First-principles data

Calculations on AgLiO (silver lithium oxide) in No. 123 with DFT-PBE yield a lowest optical phonon frequency at Γ (imaginary shown as negative) of 70.06 1/cm.
Calculations on Cu2InAlSe4 in P-3m1 with DFT-PBE yield a lowest optical phonon frequency at Γ (imaginary shown as negative) of 11.14 1/cm.
With PET-OMat-S (machine-learned potential), we obtain for RhTe2 in Pnnm a lowest optical phonon frequency at Γ (imaginary shown as negative) of 68.43 1/cm.
With DFT-PBEsol, we obtain for YSi2 (yttrium silicide) in No. 191 (+3% biaxial strain in the (0001) plane, other dimensions held) a lowest optical phonon frequency at Γ (imaginary shown as negative) of 145.5 1/cm.